DFT results

Q: What does TM give for Ta substituting for Mo (next to 3 S and 3 Se) in WMo2S3Se3 in P3m1 (1 in 8) (remark: doubtful: it includes the strain energy of another functional's geometry)?
A: The substitution energy is -0.36 eV.

Task: estimate the LDA result for substitutional I on the Se site (ISe) (site 5 of 5) in Zr₂Sn₃S₅Se₅ in P3m1, #156 (site fraction 1/15) (remark: doubtful: it includes the strain energy of another functional's geometry).
Answer: substitution energy -0.26 eV

Q: What does PBEsol give for substitutional Bi on the Sn site (BiSn) in Mg₂ScSn in P4/mmm, #123 (site fraction 1/8)?
A: The substitution energy is 0.46 eV.

Q: What does r²SCAN+SOC give for substitutional Zn on the Pd site (ZnPd) (site 2 of 4) in MgHf₂Pd₉ in P4/mmm, #123 (site fraction 1/18) (remark: doubtful: it includes the strain energy of another functional's geometry)?
A: The substitution energy is 0.24 eV.

Task: estimate the r²SCAN+D3(BJ)-ATM+SOC result for substitutional Sr on the Nb site (SrNb) in Nb₂AlC MAX phase in P6₃/mmc, #194 (site fraction 1/16) (remark: doubtful: it includes the strain energy of another functional's geometry).
Answer: substitution energy 3.95 eV

Q: What does SevenNet-0 (machine-learned potential) give for substitutional Ga on the Al site (GaAl) (site 1 of 2) in Ti₃TaAl₄ in C2/m, #12 (site fraction 1/16)?
A: The substitution energy is -0.09 eV.

Q: What does SevenNet-l3i5+D3(BJ) (machine-learned potential) give for substitutional Sb on the Bi site (SbBi) in Bi₂S₃O₁₂ in C2/c, #15 (site fraction 1/4)?
A: The substitution energy is 0.74 eV.

Q: What does PBEsol give for Mo substituting for Mg in ilmenite-type MgGeO3 in R-3 (1 in 8)?
A: The substitution energy is 6.03 eV.

Task: estimate the r²SCAN result for Sn substituting for Ta in CuAl2-type Ta2Ni in I4/mcm (1 in 16).
Answer: substitution energy 0.54 eV

Task: estimate the PET-OMat-S (machine-learned potential) result for substitutional Mg on the vanadium site (Mg_V) in 211 MAX phase V₂AlC (site fraction 1/16).
Answer: substitution energy 2.06 eV

Task: estimate the PBEsol+D3 result for substitutional Br on the I site (BrI) (next to 1 Ca and 2 Sr) in ordered Sr₀.₅Ca₀.₅I₂ in P2/m, #10 (site fraction 1/16) (remark: doubtful: it includes the strain energy of another functional's geometry).
Answer: substitution energy -0.45 eV

Task: estimate the LDA result for substitutional W on the Mo site (WMo) in β-HfMo₂O₈ (site fraction 1/8) (remark: doubtful: it includes the strain energy of another functional's geometry).
Answer: substitution energy -0.32 eV

Q: What does SG4 give for Cd substituting for Sb in Cu4InSb in F-43m (1 in 4) (remark: doubtful)?
A: The substitution energy is -0.43 eV.

Task: estimate the r²SCAN+rVV10 result for substitutional Si on the Ga site (SiGa) in Sc₃Rh₄Ga in R3̄m, #166 (site fraction 1/4) (remark: doubtful: it includes the strain energy of another functional's geometry).
Answer: substitution energy 0.14 eV

Q: What does r²SCAN+rVV10 give for substitutional Cu on the Ta site (CuTa) in TaS₂ in R3̄m, #166 (site fraction 1/8)?
A: The substitution energy is 3.30 eV.

Q: What does PBEsol give for substitutional Sn on the In site (SnIn) in Sr₂AuIn₆ in P3̄m1, #164 (site fraction 1/36) (remark: doubtful: the k-mesh, or the interpolation on it, may be too coarse)?
A: The substitution energy is -0.27 eV.

Task: estimate the r²SCAN result for Au substituting for Ag (site 3 of 3) in Ca2Ag4ZnAl3 in P-4m2 (1 in 16).
Answer: substitution energy -1.19 eV

Task: estimate the r²SCAN result for substitutional Sb on the Ta site (SbTa) in TaRe₃S₄Te₄ in R3m, #160 (site fraction 1/4).
Answer: substitution energy 2.99 eV

Task: estimate the r²SCAN result for substitutional Pb on the As site (PbAs) in SrPd₂SnAs in Cmme, #67 (site fraction 1/6).
Answer: substitution energy 0.77 eV

Task: estimate the PBEsol result for Ga substituting for Ge in Pd6Cu2Ge in C2/m (1 in 4).
Answer: substitution energy -0.32 eV

Task: estimate the PBEsol result for substitutional Fe on the B site (FeB) in zinc-blende BN (site fraction 1/27) (remark: doubtful).
Answer: substitution energy 7.12 eV

Task: estimate the SOGGA result for substitutional Ag on the Pd site (AgPd) in PdAu₂Sn₃ in R3̄c, #167 (site fraction 1/4).
Answer: substitution energy 1.06 eV

Q: What does HSE06+D3(BJ) give for substitutional As on the S site (AsS) (site 4 of 4) in TaWS₄ in R3m, #160 (site fraction 1/16) (remark: doubtful: it includes the strain energy of another functional's geometry)?
A: The substitution energy is 2.61 eV.

Task: estimate the PBEsol result for Br substituting for Te in KMgTlSiTe4 in I222 (1 in 16).
Answer: substitution energy -0.21 eV